DFT-PBEsol run on Na3Au2I (P4/mmm) finished: ΔEf = -0.45 eV atom⁻¹